- AlTe (aluminum monotelluride) (space group Fm-3m), +1.5% uniaxial strain along [001], other dimensions held: vdW-DF-C09 lowest optical phonon at the zone centre (negative if imaginary) 89.45 cm⁻¹